Computed values

Calculations on GB diffusion of H in the Σ5 (210)[001] symmetric tilt GB of fcc Ir with RPBE (remark: the same calculation in r2SCAN missed its lab check) yield a segregation energy from its most stable site in bulk Ir (negative if bound) of -0.82 eV.